LaAuS$_{2}$ (Pmma) by N12 -> volume 25 Å³/atom
SrCuZn$_{2}$In (Imm2) by GGA-PBEsol -> volume 20 Å³/atom
InGa$_{2}$N$_{3}$ (P3m1) by HSE -> volume 13 Å³/atom
stannic sulfide (P4$_{2}$/nmc) by rev-vdW-DF2 -> volume 26 Å³/atom
Mg$_{2}$Ti$_{2}$Au$_{2}$AgZn (P$\bar{4}$m2) by rVV10 -> volume 17 Å³/atom
Al2SnTe (I-42d) by GGA-PBEsol -> volume 30 Å³/atom
Zr$_{2}$AgAuZn$_{2}$ (P$\bar{6}$m2), under 7.5 GPa by PET-MAD-S 1.6 (machine-learned potential) -> volume 17 Å³/atom
Pb$_{2}$SnSTe$_{2}$ (P3m1), (0001) plane strained biaxially by +1.6% by HSE -> volume 31 Å³/atom